AlGa2LuO6 (Cm, #8) / LDA (remark: doubtful: it includes the strain energy of another functional's geometry) / formation energy from the elements: -2.79 eV atom⁻¹
MnMgSSe (R3m, #160) / PBEsol (remark: not the ground state) / formation energy from the elements: -0.83 eV atom⁻¹
AlCuTi2 (P4/mmm, #123) / PBEsol / formation energy from the elements: -0.25 eV atom⁻¹
AlB3N4 (Pmm2) / vdW-DF (remark: doubtful: it includes the strain energy of another functional's geometry) / formation energy from the elements: -1.08 eV atom⁻¹
PbSnTe2 (P4/mmm) / vdW-DF-cx / formation energy from the elements: -0.37 eV atom⁻¹
Nb2ZrHf3N6 (P3m1, #156) / PBE / formation energy from the elements: -1.51 eV atom⁻¹
SnHfPb2O6 (I4mm, #107) / PBEsol / formation energy from the elements: -2.02 eV atom⁻¹
Sr3HfZr2O9 (P4/mmm) / revTPSS (remark: doubtful: it includes the strain energy of another functional's geometry) / formation energy from the elements: -3.33 eV atom⁻¹
InCuFeCr (P4mm, #99) / SevenNet-l3i5 (machine-learned potential) (remark: not the ground state) / formation energy from the elements: 0.33 eV atom⁻¹
Pt5B4 (P6_3/mmc, #194) / RPBE (remark: doubtful: it includes the strain energy of another functional's geometry) / formation energy from the elements: -0.01 eV atom⁻¹
SnZrCa2O6 (P4/mmm, #123) / r2SCAN (remark: doubtful: it includes the strain energy of another functional's geometry) / formation energy from the elements: -2.93 eV atom⁻¹
InHgScC2 (P-4m2, #115) / optB88-vdW / formation energy from the elements: 0.87 eV atom⁻¹
Sr3Hg2 (P4/mbm) / PET-OMAD-S (machine-learned potential) / formation energy from the elements: -0.47 eV atom⁻¹
Nb3Ag2S6Te (Amm2, #38) / r²SCAN+rVV10 / formation energy from the elements: -1.00 eV atom⁻¹
W3Ni (Fm-3m, #225) / PBE / formation energy from the elements: 0.26 eV atom⁻¹
SnPbRb2Cl6 (P4/mmm, #123) / revPBE+D3(BJ) / formation energy from the elements: -1.60 eV atom⁻¹
InS (P6_3/mmc, #194), initially NiAs-type / PET-OMat-S (machine-learned potential) (remark: doubtful: it includes the strain energy of another functional's geometry) / formation energy from the elements: -0.34 eV atom⁻¹; vs lab value: InS (Pnnm): formation enthalpy -138.1 kJ/mol, or -0.7157 eV/atom (298.15 K)
SnSi4C5 (R3m) / SevenNet-l3i5 (machine-learned potential) / formation energy from the elements: 0.04 eV atom⁻¹
ordered In0.75Ga0.25Te (I422, #97) / PET-MAD-S 1.6 (machine-learned potential) / formation energy from the elements: -0.33 eV atom⁻¹
MoTaC2 (P4/mmm, #123) / PET-OMat-S (machine-learned potential) / formation energy from the elements: -0.25 eV atom⁻¹
ordered Ga0.375Al0.625N (Cm, #8) / PET-OMat-S (machine-learned potential) / formation energy from the elements: -1.11 eV atom⁻¹
Sc2Pb2Se5 (P-3m1, #164), P-3m1 atomic arrangement with 43% mixed pairs / PET-OMAD-S (machine-learned potential) (remark: doubtful: it includes the strain energy of another functional's geometry) / formation energy from the elements: -1.08 eV atom⁻¹
ordered GaP0.25As0.75 (P-43m, #215) / PET-OMat-S (machine-learned potential) / formation energy from the elements: -0.35 eV atom⁻¹
MoW3GeSi7 (Pm, #6) / r2SCAN / formation energy from the elements: -0.28 eV atom⁻¹